DFT results

Crystal  Functional  Minimum Pd distance at the step's foot [angstrom]  Bader atomic charge at the step foot [e]  Magnitude of the Hirshfeld spin moment at the step's foot [μB]
isolated Cr adatom at the A step of stepped Pd(111) (square microfacet)  DFT (PBEsol)  2.43  0.85  3.26